Simulation summary

We ran r2SCAN on Be2Si2P3As (Fmm2) (P1 ordering, 67% unlike pairs) and found that its volume per atom is 17.2 Å^3/atom.
We ran revPBE0 on Zn2BeSeTe2 (Imm2) and found that its computed E_g is 3.19 eV.
When Ga2SeS (P2/m) (+1% uniaxial strain along [010], other dimensions held) is calculated with AK13, the m_e* is 0.51 m_0.
We ran AM05 on InSc2CSn (P4/mmm) (remark: doubtful: it includes the strain energy of another functional's geometry) and found that its heat of formation is -0.34 eV/atom.
When TeOCl4 (I4/m) is calculated with rev-vdW-DF2, the bulk modulus B is 23 GPa.
We ran r2SCAN on Zn3MgSe2Te2 (Cmm2) and found that its volumetric mass density is 4.946 g/cm³, its mean distance to the closest neighbouring atom is 2.541 angstrom, its lattice constant a is 8.424 angstrom, its unit-cell parameter b is 8.493 angstrom, its c-axis lattice parameter is 5.947 angstrom and its mean distance between the zinc site and the 4 closest atoms is 2.565 angstrom.
We ran HSE06 on TiTa4Re5 (P4/mmm) and found that its near-Fermi-level density of states (DOS, window half-width ≈ 0.2 eV) is 0.400 states/eV per atom, its G_H is 139.1 GPa, its VRH Young's modulus is 360.1 GPa, its c11 is 513.9 GPa, its c12 is 182.4 GPa and its c13 is 179.8 GPa.
When AgRbCsP (P21/m) is calculated with r2SCAN, the heat of formation is -0.41 eV/atom.